{"formula": "Ru3Ti", "sg": "P63/mmc, No. 194", "case": "with the lattice vectors of MoRu3", "xc": "HSE06", "remark": "doubtful", "D(E) averaged from about 0.2 eV below to about 0.2 eV above EF [states/eV per atom]": 0.959}
{"formula": "Al4AsInSb4", "sg": "R3m, No. 160", "case": "-1.5% [11-20] uniaxial strain", "xc": "CHGNet 0.3.0 (machine-learned potential)", "V/N [Å³/atom]": 29}
{"formula": "AsCdHgI3Zn", "sg": "Pm, No. 6", "xc": "DD-r2SCANH", "calculated VBM–CBM gap [eV]": 2.2}
{"formula": "monoclinic gallium(III) sulfide", "case": "biaxial ε∥ = +2.4%, (001) plane", "xc": "r²SCAN", "lowest zone-center optical phonon frequency (negative if imaginary) [cm⁻¹]": 74.43, "mean high-frequency relative permittivity": 5.321, "directionally averaged long-wavelength refractive index": 2.307, "experiment": "unstrained Ga2S3 (γ, F-43m): electronic permittivity 5.8 (298 K, infrared reflectivity)"}